- trigonal Hg$_3$Be$_5$S$_7$Se (P3m1), +1.6% isotropic strain within the (10$\bar{1}$0) plane: DFT (r2SCAN) volume 19 Å³ per atom
- orthorhombic HfAu$_5$ (Cmmm): PET-OMat-S (machine-learned potential) E$_f$ -0.3 eV atom⁻¹
- trigonal Cd$_3$Zn$_3$Se$_5$Te (P3m1), -0.8% isotropic strain within the (0001) plane: DFT (PBEsol) (remark: doubtful: two programs disagree under PBEsol) direction-averaged hole mass m$_h$ (harmonic mean) 0.202 m_e
- orthorhombic In$_3$Al$_3$PSb$_5$ (Pmm2): DFT (PBEsol) calculated density 6.236 g/cc, mean NN distance 2.846 Å, a 5.430 Å, b 5.614 Å, c-axis lattice parameter 9.304 Å, mean distance between the Al site and its first-shell neighbors 2.943 Å